First-principles data

At the r2SCAN level, a neutral V_O center in orthorhombic Bi2W2O9 (space group Pbcn) (site 8d at 0.25 0.01 0.41, O-rich) shows an E_f of 3.89 eV. According to HSE06, tetragonal RuGa3(111) (space group P42/mnm) (Ga-terminated, with 2 Ga beneath, from the bulk band edges) has an IP of 4.74 eV. According to r2SCAN with HSE06 band edges, an O_i center in monoclinic SrAl2GeO6 (space group C2/c) has a number of unpaired electrons (q = +2) of 0.00, a number of unpaired electrons (q = +1) of 1, a number of unpaired electrons (q = 0) of 0.00 and a number of unpaired electrons (q = -2) of 0.00. According to r2SCAN, the (10-11) surface of CaZn3(CO3)4 (space group R32) (ending in 2 O over Zn and, on the other side, ending in O over O and C) has an averaged surface energy E_surf of 0.48 J/m2, a filled surface-state position with respect to the VB maximum of 0.39 eV and a directionally averaged mean tensile surface stress f of 2.1 N/m. According to r2SCAN, the (102) surface of Mg2PdIn (space group P4/mmm) (ending in Mg over PdIn) has an electron work function of 4.00 eV. At the r2SCAN+U on a learned potential's paths level, O vacancy diffusion in monoclinic Sr2FeTaO6 (space group P21/c) (ion charge: -2, path: the easiest that leads in all three directions) shows an activation energy for migration in all three dimensions of 0.86 eV. According to r2SCAN+rVV10 with HSE06 band edges, a V_P center in monoclinic Sn2P2Se6 (space group P21/c) (in the growth that favours it most) (remark: further charges may be stable) has a midgap formation energy of 1.54 eV. According to r2SCAN, a configurationally random alloy of Sc1.958Al0.042O3 (space group Ia-3) has an enthalpy of formation of -3.84 eV per atom. According to r2SCAN+rVV10, monoclinic C3H5LiO2 (space group P21/c) has an interlayer spacing in the crystal of 9.44 Å and a shortest interlayer contact of 2.44 Å. At the r2SCAN level, hexagonal YRh3B2(11-21) (space group P6/mmm) (YRh2B2-terminated, with Rh beneath) shows an electron work function of 4.24 eV. According to HSE06, a Nb_i center in Wadsley–Roth Nb9O21(PO4) (space group I-4) (remark: By its imaginary polar vibration the perfect crystal would distort at 0 K, and these numbers are for the undistorted form) has a (5+/4+) defect level above the top of the valence band of 3.01 eV, a (5+/4+) defect level below the bottom of the conduction band of 0.67 eV, a (4+/3+) defect level above the top of the valence band of 3.61 eV and a (4+/3+) defect level below the bottom of the conduction band of 0.08 eV. At the HSE06 level, triclinic BiRuO5(001) (space group P1) (O-terminated, with O and O beneath, from the bulk band edges) shows a CBM depth below vacuum of 6.73 eV. At the HSE06 level, a Li_Mg center in ilmenite-type MgTiO3 (remark: further charges may be stable) shows a (+/-) defect level above the top of the valence band of 0.92 eV and a (+/-) defect level below the bottom of the conduction band of 4.39 eV. According to r2SCAN with HSE06 band edges, a V_Ge center in monoclinic Ba2GeO4 (space group P21/c) (remark: further charges may be stable) has a ZPL energy for electron capture by the 0 charge state of 3.01 eV, an E_rel (e⁻ capture at q = 0) of 3.03 eV, a mean phonon energy ħω for electron capture at q = 0 of 38 meV, a S (Huang–Rhys, lower bound) for e⁻ capture at q = 0 of 80.6 and a classical barrier for nonradiative electron capture in the 0 charge state of 0.00 eV. According to r2SCAN with HSE06 band edges, a Cl_O center in rhombohedral La6WO12 (space group R-3) (site 18f at 0.04 0.86 0.89) has a PL FWHM (300 K, hole capture, initial charge 0) of 0.66 eV. At the r2SCAN+U level, tetragonal Sn2MoO6(001) (space group P42/mnm) (SnO2-terminated, with MoO2 beneath) shows a surface energy per unit area of 1.28 J/m2. At the r2SCAN level, a random alloy of Fe1.25V3.75SiB2 (space group I4/mcm) shows an E_mix of 37.4 meV atom⁻¹, an interaction parameter Ω of 0.319 eV per shared site, a total spin moment per atom of 0.34 μ_B/atom, a ρ of 5.98 g/cm^3 and a deviation from Vegard's law, (V − V_Vegard)/V_Vegard of 0.2 %. According to r2SCAN, CaCu5-type YbNi5(10-11) (terminated by half a plane of Ni, with Ni and YbNi2 beneath) has a m_loc of the uppermost Ni sites of 0.79 μB and a m_loc of the uppermost Yb sites of 0.40 μB. At the r2SCAN level, tetragonal Sc2CoAl4Ge2(101) (space group I4/mmm) (Al-terminated, with Ge beneath) shows a surface energy per unit area of 1.54 J/m2. According to r2SCAN+rVV10, a self-trapped hole in ScOCl (space group Pmmn) has a trapping energy E_trap of 0.78 eV, a level energy relative to the VBM (E − E_VBM) of 2.19 eV, a strain energy of the distorted lattice of 1.41 eV and an activation energy for hopping of 0.22 eV. At the HSE06 level, the (10-1) surface of Ba2In2O5 (space group C2/c) (ending in Ba2O2 over In2O3, from the bulk band edges) shows a CBM depth below vacuum of 1.90 eV. At the r2SCAN level, a neutral V_Zn center in cubic CdZn3Se4 (space group P-43m) (Zn-rich) shows an E_f of 3.74 eV. According to r2SCAN with HSE06 band edges, a V_Pd center in monoclinic BaPd(PO4)2 (space group C2/m) (in equilibrium with the phases into which the crystal would decompose) has a defect formation energy of the +1 charge state for EF at the valence band edge of 6.40 eV, a defect formation energy of the 0 charge state for EF at the valence band edge of 5.97 eV, a defect formation energy of the -2 charge state for EF at the valence band edge of 9.12 eV, a defect formation energy of the -3 charge state for EF at the valence band edge of 11.62 eV and a defect formation energy of the -4 charge state for EF at the valence band edge of 14.36 eV. According to r2SCAN+rVV10, β-PbO(201) (space group Pbcm) (Pb-terminated, with half a plane of O and Pb beneath) has an outward relaxation of surface Pb atoms relative to the slab center of -0.12 Å.